Simulation summary

PBEsol on HSE06 geometries predicts that the F interstitial adjacent to a substitutional Al impurity at the Si site (F$_\text{i}$–Al$_\text{Si}$) in α-quartz silicon dioxide in P3$_2$21 (charge +1, spin 1/2, about C1 symmetry, nucleus: Si with 4 O at 1.59 to 1.66 Å, 1.66 Å from the atom with the most spin) (remark: a lower, rearranged state exists; HSE06, which gave the structure, may spread the hole too far; the isotropic part lacks core polarization) has an A$_{iso}$(²⁹Si) of 16.6 MHz and an axial spin-dipolar term b of the ²⁹Si A-tensor (A∥ = a$_{iso}$ + 2b) of 0.13 MHz.
hybrid DFT (HSE06) gives the Se–vacancy pair (V$_\text{Si}$–Se$_\text{Si}$) in diamond cubic elemental silicon in Fd$\bar{3}$m (charge +1, spin 1/2, about Cs symmetry, nucleus: Si with 4 Si at 2.36 Å, 3.81 Å from the atom with the most spin) (remark: the isotropic part lacks core polarization) an A$_{iso}$(²⁹Si) of -25.4 MHz and an axial spin-dipolar term b of the ²⁹Si A-tensor (A∥ = a$_{iso}$ + 2b) of -4.78 MHz.
DD-PBE0 on HSE06 geometries predicts that a substitutional O impurity at the C site adjacent to a substitutional O impurity at the C site (O$_\text{C}$–O$_\text{C}$) in 4H-carborundum (4H polytype, charge +1, spin 1/2, on the hexagonal site of C and the hexagonal site of C, about C1 symmetry, nucleus: Si with 3 C at 1.87 to 1.88 Å, with the most spin) (remark: this charge is never the stable one; the isotropic part lacks core polarization) has an A$_{iso}$(²⁹Si) of -313 MHz and an axial spin-dipolar term b of the ²⁹Si A-tensor (A∥ = a$_{iso}$ + 2b) of -46.6 MHz.
DD-PBE0 on HSE06 geometries gives a vacancy on the N sublattice adjacent to a substitutional B impurity at the Si site (V$_\text{N}$–B$_\text{Si}$) in sinoite (disilicon dinitride oxide) (charge -1, spin 1/2, about C1 symmetry, nucleus: Si with 1 O at 1.62 Å and 3 N at 1.73 to 1.74 Å, 2.91 Å from the atom with the most spin) (remark: this charge is never the stable one; the isotropic part lacks core polarization) an A$_{iso}$(²⁹Si) of -34.0 MHz and an axial spin-dipolar term b of the ²⁹Si A-tensor (A∥ = a$_{iso}$ + 2b) of -1.85 MHz.
r²SCAN on HSE06 geometries gives B on Si's site next to C on Si's site in beta-Si3N4 in P63/m (charge +1, spin 1, about Cs symmetry, nucleus: Si with 4 N at 1.73 to 1.75 Å, 3.15 Å from the atom with the most spin, mean of 2 alike) (remark: the isotropic part lacks core polarization) an A$_{iso}$(²⁹Si) of 3.74 MHz and an axial spin-dipolar term b of the ²⁹Si A-tensor (A∥ = a$_{iso}$ + 2b) of -0.51 MHz.
PBEsol on HSE06 geometries gives a vacancy of Si next to interstitial H in zinc-blende SiGe in F-43m (an ordered alloy, charge 0, spin 1/2, about Cs symmetry, nucleus: Si with 4 Ge at 2.40 Å, 6.05 Å from the atom with the most spin) (remark: the isotropic part lacks core polarization) an A$_{iso}$(²⁹Si) of -12.9 MHz and an axial spin-dipolar term b of the ²⁹Si A-tensor (A∥ = a$_{iso}$ + 2b) of -1.79 MHz.
PBEsol on HSE06 geometries predicts that N on O's site next to a vacancy of O in HfSiO4 in I41/amd (charge +2, spin 1/2, about Cs symmetry, nucleus: Si with 3 O at 1.63 Å and 1 N at 1.77 Å, 1.77 Å from the atom with the most spin) (remark: the isotropic part lacks core polarization) has an A$_{iso}$(²⁹Si) of 27.9 MHz and an axial spin-dipolar term b of the ²⁹Si A-tensor (A∥ = a$_{iso}$ + 2b) of 0.94 MHz.